Simulation summary

- tetragonal MgRuSi in No. 107: r2SCAN meta-GGA 4d-projected electron count per Ru site in the occupied bands 7.8, occupied Ru 4d band center relative to the Fermi level -3.07 eV, 3p-projected electron count per Si site in the occupied bands 3.0, occupied Si 3p band center relative to the Fermi level -4.23 eV
- monoclinic Y3Cr8Al28 in No. 12: r2SCAN meta-GGA 4d-projected electron count per Y site in the occupied bands 2.2, occupied Y 4d band center relative to the Fermi level -2.56 eV, 3d-projected electron count per Cr site in the occupied bands 5.2, occupied Cr 3d band center relative to the Fermi level -2.29 eV, 3p-projected electron count per Al site in the occupied bands 2.2, occupied Al 3p band center relative to the Fermi level -3.98 eV
- orthorhombic Cr2AsN in No. 59: r2SCAN meta-GGA 2p-projected electron count per N site in the occupied bands 4.2, occupied N 2p band center relative to the Fermi level -5.19 eV
- monoclinic KGdBeF6 in No. 11: r2SCAN meta-GGA 3p-projected electron count per K site in the occupied bands 6.0, centroid of the occupied K 3p PDOS (E_VBM = 0) -9.48 eV, 5d-projected electron count per Gd site in the occupied bands 0.9, centroid of the occupied Gd 5d PDOS (E_VBM = 0) -2.33 eV, 4f-projected electron count per Gd site in the occupied bands 7.0, centroid of the occupied Gd 4f PDOS (E_VBM = 0) -0.52 eV
- LuCd2SbO6 in R3: r2SCAN meta-GGA 5d-projected electron count per Lu site in the occupied bands 1.3, centroid of the occupied Lu 5d PDOS (E_VBM = 0) -2.93 eV, 4f-projected electron count per Lu site in the occupied bands 14, centroid of the occupied Lu 4f PDOS (E_VBM = 0) -1.55 eV, 4d-projected electron count per Cd site in the occupied bands 9.9, centroid of the occupied Cd 4d PDOS (E_VBM = 0) -6.35 eV
- tetragonal Hf5MoIn2 in No. 139: r2SCAN meta-GGA 5d-projected electron count per Hf site in the occupied bands 3.0, occupied Hf 5d band center relative to the Fermi level -1.62 eV, 4d-projected electron count per Mo site in the occupied bands 5.3, occupied Mo 4d band center relative to the Fermi level -1.50 eV, 5s-projected electron count per In site in the occupied bands 1.1, occupied In 5s band center relative to the Fermi level -6.16 eV
- tetragonal YSbTe in No. 129: r2SCAN+rVV10 4d-projected electron count per Y site in the occupied bands 2.0, 5s-projected electron count per Sb site in the occupied bands 1.7, occupied Sb 5s band center relative to the Fermi level -9.18 eV, 5p-projected electron count per Sb site in the occupied bands 3.4, 5s-projected electron count per Te site in the occupied bands 1.7, occupied Te 5s band center relative to the Fermi level -10.76 eV
- monoclinic Ni2Rh2Ir5 in No. 12: r2SCAN meta-GGA 3d-projected electron count per Ni site in the occupied bands 8.7, occupied Ni 3d band center relative to the Fermi level -2.15 eV, 4d-projected electron count per Rh site in the occupied bands 8.2, occupied Rh 4d band center relative to the Fermi level -3.33 eV, 5d-projected electron count per Ir site in the occupied bands 7.8, occupied Ir 5d band center relative to the Fermi level -3.88 eV
- tetragonal NaPb2LaS4 in No. 139: r2SCAN+rVV10 3p-projected electron count per S site in the occupied bands 4.8, centroid of the occupied S 3p PDOS (E_VBM = 0) -2.52 eV
- KTP-type CsTiO(AsO4): r2SCAN meta-GGA 4p-projected electron count per As site in the occupied bands 1.2, centroid of the occupied As 4p PDOS (E_VBM = 0) -4.47 eV, 2p-projected electron count per O site in the occupied bands 5.0, centroid of the occupied O 2p PDOS (E_VBM = 0) -2.00 eV
- A-site-ordered perovskite YCu3Mn4O12 in No. 204: r2SCAN+U 2p-projected electron count per O site in the occupied bands 5.0, occupied O 2p band center relative to the Fermi level -4.26 eV
- KAg2GaF6 in P21/c: r2SCAN meta-GGA 4p-projected electron count per Ga site in the occupied bands 0.6, centroid of the occupied Ga 4p PDOS (E_VBM = 0) -4.98 eV, 2p-projected electron count per F site in the occupied bands 5.6, centroid of the occupied F 2p PDOS (E_VBM = 0) -3.65 eV
- tetragonal La9Bi5O5 in No. 85: r2SCAN+rVV10 6p-projected electron count per Bi site in the occupied bands 3.8, occupied Bi 6p band center relative to the Fermi level -2.42 eV, 2p-projected electron count per O site in the occupied bands 4.7, occupied O 2p band center relative to the Fermi level -5.36 eV
- rhombohedral Cs2HfTe3O12 in No. 166: r2SCAN meta-GGA 5p-projected electron count per Te site in the occupied bands 1.2, centroid of the occupied Te 5p PDOS (E_VBM = 0) -5.59 eV, 2p-projected electron count per O site in the occupied bands 5.0, centroid of the occupied O 2p PDOS (E_VBM = 0) -2.20 eV
- orthorhombic Y2Pd3In5 in No. 36: r2SCAN meta-GGA 4d-projected electron count per Y site in the occupied bands 2.0, occupied Y 4d band center relative to the Fermi level -2.28 eV, 4d-projected electron count per Pd site in the occupied bands 9.3, occupied Pd 4d band center relative to the Fermi level -3.33 eV, 5s-projected electron count per In site in the occupied bands 1.1, occupied In 5s band center relative to the Fermi level -5.83 eV
- tetragonal Y2IrAl8 in No. 123: r2SCAN meta-GGA 4d-projected electron count per Y site in the occupied bands 2.7, occupied Y 4d band center relative to the Fermi level -2.58 eV, 5d-projected electron count per Ir site in the occupied bands 8.2, occupied Ir 5d band center relative to the Fermi level -3.78 eV, 3p-projected electron count per Al site in the occupied bands 2.0, occupied Al 3p band center relative to the Fermi level -3.46 eV
- triclinic C2H7CmO8S in No. 2: r2SCAN+rVV10 2p-projected electron count per C site in the occupied bands 2.4, centroid of the occupied C 2p PDOS (E_VBM = 0) -4.72 eV, 2p-projected electron count per O site in the occupied bands 4.8, centroid of the occupied O 2p PDOS (E_VBM = 0) -3.45 eV, 3p-projected electron count per S site in the occupied bands 1.2, centroid of the occupied S 3p PDOS (E_VBM = 0) -6.37 eV
- monoclinic calcium oxalate (CaC2O4) in No. 12: r2SCAN meta-GGA 2p-projected electron count per C site in the occupied bands 1.8, centroid of the occupied C 2p PDOS (E_VBM = 0) -6.27 eV, 2p-projected electron count per O site in the occupied bands 4.8, centroid of the occupied O 2p PDOS (E_VBM = 0) -3.25 eV
- orthorhombic ZnInSnS4 in No. 74: r2SCAN meta-GGA 3d-projected electron count per Zn site in the occupied bands 10, occupied Zn 3d band center relative to the Fermi level -7.94 eV, 5s-projected electron count per In site in the occupied bands 0.9, occupied In 5s band center relative to the Fermi level -7.71 eV, 5p-projected electron count per In site in the occupied bands 1.5, 5s-projected electron count per Sn site in the occupied bands 1.6
- monoclinic RbPbBeBr5 in No. 15: r2SCAN+rVV10 4p-projected electron count per Rb site in the occupied bands 6.0, centroid of the occupied Rb 4p PDOS (E_VBM = 0) -9.69 eV, 6s-projected electron count per Pb site in the occupied bands 2.0, centroid of the occupied Pb 6s PDOS (E_VBM = 0) -6.57 eV, 6p-projected electron count per Pb site in the occupied bands 1.4, 4p-projected electron count per Br site in the occupied bands 5.4
- monoclinic Y4RhSe2S in No. 10: r2SCAN meta-GGA 4d-projected electron count per Y site in the occupied bands 2.0, occupied Y 4d band center relative to the Fermi level -3.13 eV, 4d-projected electron count per Rh site in the occupied bands 8.4, occupied Rh 4d band center relative to the Fermi level -2.60 eV, 4p-projected electron count per Se site in the occupied bands 4.7, occupied Se 4p band center relative to the Fermi level -4.58 eV
- monoclinic C12H19O4P in No. 4: r2SCAN+rVV10 2p-projected electron count per C site in the occupied bands 3.0, centroid of the occupied C 2p PDOS (E_VBM = 0) -4.01 eV, 1s-projected electron count per H site in the occupied bands 0.7, centroid of the occupied H 1s PDOS (E_VBM = 0) -4.98 eV, 3p-projected electron count per P site in the occupied bands 1.1, centroid of the occupied P 3p PDOS (E_VBM = 0) -7.11 eV
- Sr2Pd4PtSb3 in P-4m2: r2SCAN meta-GGA 4d-projected electron count per Pd site in the occupied bands 9.4, occupied Pd 4d band center relative to the Fermi level -3.22 eV, 5d-projected electron count per Pt site in the occupied bands 9.3, occupied Pt 5d band center relative to the Fermi level -2.36 eV, 5s-projected electron count per Sb site in the occupied bands 1.6, occupied Sb 5s band center relative to the Fermi level -9.87 eV
- tetragonal Y4Au3In in No. 123: r2SCAN meta-GGA 5p-projected electron count per In site in the occupied bands 2.7, occupied In 5p band center relative to the Fermi level -1.99 eV
- orthorhombic BaVOF4 in No. 29: r2SCAN+U 2p-projected electron count per F site in the occupied bands 5.7, centroid of the occupied F 2p PDOS (E_VBM = 0) -3.96 eV
- hexagonal LaNbB4 in No. 191: r2SCAN meta-GGA 2p-projected electron count per B site in the occupied bands 2.4, occupied B 2p band center relative to the Fermi level -4.54 eV
- Cs3PuNb2O8 in P-3m1: r2SCAN+U 4d-projected electron count per Nb site in the occupied bands 2.8, centroid of the occupied Nb 4d PDOS (E_VBM = 0) -4.94 eV, 2p-projected electron count per O site in the occupied bands 4.9, centroid of the occupied O 2p PDOS (E_VBM = 0) -3.84 eV
- orthorhombic Ca3Zn6Ge5 in No. 59: r2SCAN meta-GGA 3d-projected electron count per Zn site in the occupied bands 10, occupied Zn 3d band center relative to the Fermi level -7.74 eV, 4s-projected electron count per Ge site in the occupied bands 1.7, occupied Ge 4s band center relative to the Fermi level -8.62 eV, 4p-projected electron count per Ge site in the occupied bands 4.0, occupied Ge 4p band center relative to the Fermi level -2.76 eV
- BaCoRhGe2 in I-4m2: r2SCAN meta-GGA 5p-projected electron count per Ba site in the occupied bands 6.0, occupied Ba 5p band center relative to the Fermi level -13.76 eV, 3d-projected electron count per Co site in the occupied bands 8.0, occupied Co 3d band center relative to the Fermi level -1.62 eV, 4d-projected electron count per Rh site in the occupied bands 8.4, occupied Rh 4d band center relative to the Fermi level -3.11 eV
- tetragonal La2FeAuC in No. 123: r2SCAN meta-GGA 5d-projected electron count per La site in the occupied bands 2.1, occupied La 5d band center relative to the Fermi level -2.38 eV, 4f-projected electron count per La site in the occupied bands 0.2, occupied La 4f band center relative to the Fermi level -2.05 eV, 3d-projected electron count per Fe site in the occupied bands 6.6, occupied Fe 3d band center relative to the Fermi level -2.31 eV
- C7H9NO2S in P1: r2SCAN+rVV10 2p-projected electron count per C site in the occupied bands 2.9, centroid of the occupied C 2p PDOS (E_VBM = 0) -3.94 eV, 1s-projected electron count per H site in the occupied bands 0.6, centroid of the occupied H 1s PDOS (E_VBM = 0) -5.15 eV, 2p-projected electron count per O site in the occupied bands 4.8, centroid of the occupied O 2p PDOS (E_VBM = 0) -3.00 eV
- rhombohedral Na4Ce3NpS8 in No. 166: r2SCAN meta-GGA 3p-projected electron count per S site in the occupied bands 4.8, centroid of the occupied S 3p PDOS (E_VBM = 0) -3.22 eV